DFT results

C3Fe4O in R-3m
functional: hybrid DFT (HSE06)
remark: doubtful: the cell isn't fully relaxed
net magnetic moment μ: 1.7 μB/atom

Al2As3Ga2N in P-4m2, +1.5% (001) biaxial strain
functional: DFT (r2SCAN)
cell parameter a: 3.875 Å
unit cell dimension c: 10.54 Å
density: 4.533 g cm⁻³
avg. NN distance rNN: 2.316 Å
shortest center-to-vertex distance in the As coordination polyhedron: 2.418 Å
maximum distance from As to its first-shell neighbors: 2.430 Å

Li4UO5 in I4/m, +0.75% biaxial strain in the (001) plane
functional: N12
atomic volume: 10 A^3/atom

AuFeY2 in P4/mmm, +1.5% (001) biaxial strain
functional: DFT (r2SCAN)
remark: doubtful
net magnetic moment μ: 0.5 μB/atom

AlCuNiSc in P-3m1
functional: r2SCAN+rVV10
formation energy per atom: -0.5 eV/atom

NiPdPt6Ge4 in Pm
functional: hybrid DFT (HSE06)
computed energy band gap: 0.0 eV

GeTiO3 in P4mm, at 16 GPa
functional: hybrid DFT (HSE06)
electron effective mass: 0.35 m₀

Hg4SSe2Te in Pmm2
functional: DFT (PBEsol)
energy per atom referenced to the P-4m2 atomic arrangement: 1.663 meV/atom

CdCu2Se3SnTe in Aem2
functional: DFT (r2SCAN)
formation energy per atom: -0.4 eV/atom

AlCo2Nd2 in Immm, at a pressure of 5 GPa
functional: PBEsol+DMFT
max. long-lived d moment (PM state): 0.152 μB
max. instantaneous d moment: 1.413 μB
quasiparticle mass enhancement: 1.244

F6OsSr in R-3
functional: DFT (r2SCAN)
remark: without LO-TO splitting
highest optical phonon frequency at Γ: 633 cm^-1

CrPt2In in P4/mmm
functional: PET-OMat-S (machine-learned potential)
atomic volume: 16 A^3/atom